AM05 predicts that orthorhombic Ti5Cu (#65) has a density of states within about 0.2 eV of the Fermi level of 1.534 states/eV per atom.